Computed values

ωB97M-V/SMD//B3LYP-D4 gives the transition state in the aqueous oxidation of the Si-Si bond of Si(SiH3)(OH)2-SiH3 (a cluster model of silicon) by ClO⁻ (3 further explicit waters, etchant at 1 mol/L, one-step oxidation; at this point: 2 Si-O bonds form, Si-Si breaks and O-Cl breaks) a Wiberg index of the scissile Si–Si bond to the leaving group of 0.93, an IAO net charge q(Si) of the central atom of 1.07 e, a net atomic charge of the leaving Si from IAO population analysis of 0.35 e and a WBI of the forming Si–O bond of 0.18. ωB97M-V/SMD//B3LYP-D4 predicts that the first transition state in the aqueous cleavage of the Si-Si bond of SiF3-SiH2SiH3 (a cluster model of silicon) by HF (3 further explicit waters, etchant at 1 mol/L, associative path; at this point: Si-F forms and 2 H transfers) has a Wiberg index of the scissile Si–Si bond to the leaving group of 0.93, an IAO net charge q(Si) of the central atom of 1.68 e, a net atomic charge of the leaving Si from IAO population analysis of 0.15 e and a WBI of the forming Si–F bond of 0.10. ωB97M-V/SMD//B3LYP-D4 predicts that the intermediate in the aqueous oxidation of the Si-Si bond of SiH2-Si on an edge of a ten-atom cage cut from silicon and capped with H, as on a (100) face (a cluster model of silicon) by H2O2 with F⁻ (3 further explicit waters, etchant at 1 mol/L, its parts already together, multistep oxidation; at this point: adduct) has a Wiberg index of the scissile Si–Si bond to the leaving group of 0.92, an IAO net charge q(Si) of the central atom of 0.52 e, a net atomic charge of the leaving Si from IAO population analysis of -0.01 e and a Wiberg index of the Si–O bond just formed of 0.35. ωB97M-V/SMD//B3LYP-D4 predicts that the first saddle point on the aqueous pathway for Si-Si bond cleavage in SiF3-Si(OH)3 (Si cluster model) by OH⁻ (3 further explicit waters, etchant at 1 mol/L, associative path; at this point: Si-O forms and 2 H transfers) has a Wiberg index of the scissile Si–Si bond to the leaving group of 0.80, an IAO net charge q(Si) of the central atom of 1.52 e, a net atomic charge of the leaving Si from IAO population analysis of 1.44 e and a WBI of the forming Si–O bond of 0.42. ωB97M-V/SMD//B3LYP-D4 predicts that the first transition state in the aqueous oxidation of the Si-Si bond of SiH2F-SiH3 (a cluster model of silicon) by H2SO5 (3 further explicit waters, etchant at 1 mol/L, its parts already together, multistep oxidation; at this point: Si-O forms and H transfer) has a Wiberg index of the scissile Si–Si bond to the leaving group of 0.94, an IAO net charge q(Si) of the central atom of 0.93 e, a net atomic charge of the leaving Si from IAO population analysis of 0.31 e and a WBI of the forming Si–O bond of 0.44.